Calculated properties

Task: estimate the PBEsol result for LiTaPt2 (P4/mmm, no. 123).
Answer: density of states within about 0.2 eV of the Fermi energy 0.535 states/eV per atom, isotropic shear modulus μ (Hill approximation) 86.19 GPa, Hill-averaged Young's modulus 216.8 GPa, c11 292.9 GPa, c12 105.4 GPa and c13 103.6 GPa

Q: What does r2SCAN+rVV10 give for Sc4RuPd2Zn (R-3m, no. 166)?
A: The ΔHf is -0.74 eV/atom.